crystal & case & functional & remark & result \\
\hline
the reaction SiH2N(CH3)2* → SiHN(CH3)2* + H* on Mo/Si-terminated tetragonal MoSi2(110) & - & RPBE//rev-vdW-DF2 & - & activation barrier from the adsorbed reactant 0.22 eV \\
CH₃CH₂I* dissociation to CH₃CHI* + H* on F/Mo(110) with 10.7 F atoms/nm² & in-plane cell area 1.12 nm² & optB88-vdW//rev-vdW-DF2 & the same calculation in rev-vdW-DF2 missed its lab check on clean surfaces' barriers; the layer has a lower arrangement that the search missed; the layer rearranges into a higher form than its reference, and a lower one may exist & activation barrier from the adsorbed reactant 1.28 eV \\
dissociation of adsorbed N$_2$H$_4$ into 2 adsorbed NH$_2$ on Rh(211) at a Cl precoverage of 5.6 nm⁻² & 1.07 nm² cell & RPBE//rev-vdW-DF2 & - & activation barrier from the adsorbed reactant 0.89 eV; reverse activation barrier from the separately adsorbed products 1.38 eV; energy of the transition state less that on the clean surface, both relative to the gas 0.56 eV \\
reaction Ti(N(CH3)2)2Cl2* → Ti(N(CH3)2)2Cl* + Cl* on Al-terminated γ-TiAl(110) precovered with 3.7 N(CH3)2 per nm² & in-plane cell area 1.37 nm² & optB88-vdW//rev-vdW-DF2 & the same calculation in rev-vdW-DF2 missed its lab check on clean surfaces' barriers; the program warned about an electronic state; the layer rearranges into a higher form than its reference, and a lower one may exist & activation barrier from the adsorbed reactant 1.39 eV; energy of the transition state relative to the gas-phase reactant 0.55 eV \\
the reaction Ru(dmbd)(CO)3* → Ru(CH3C(CH)C(CH2)CH3)(CO)3* + H* on Ru(10-15) precovered with 5.9 O per nm² & 1.69 nm² cell, dmbd: 2,3-dimethylbutadiene & rev-vdW-DF2 & this method missed its lab check on clean surfaces' barriers; the search may have missed a lower arrangement of the layer & activation barrier from the adsorbed reactant 1.26 eV; energy of the transition state relative to the gas-phase reactant -1.98 eV \\
reaction cyclo[C(CH3)(NCH3)N(CH3)Si]* → SiC(CH3)(NCH3)2* on Ni/Si-terminated NiSi(010) (axes b < a < c) & - & rev-vdW-DF2 & this method missed its lab check; a bond is so stretched that an adsorbate may be little more than its pieces; the barrier may be far too high, as the path may not begin at the reactant's lowest pose & activation barrier from the adsorbed reactant 0.53 eV \\
bond-breaking step that turns adsorbed CH₃CCH into adsorbed CH₃CC plus hydrogen adatom on Co/Si-terminated CoSi₂(110) & - & RPBE//rev-vdW-DF2 & - & activation barrier from the adsorbed reactant 1.79 eV; energy of the transition state relative to the gas-phase reactant 0.09 eV \\
Nb(CH₃)* → Nb* + CH₃* on the Si-terminated NbSi₂(101̄2) surface with 9.8 Si nm⁻² preadsorbed & in-plane cell area 1.53 nm² & RPBE//rev-vdW-DF2 & the surface itself rearranges & activation barrier from the adsorbed reactant 0.59 eV; reverse activation barrier from the separately adsorbed products 1.29 eV \\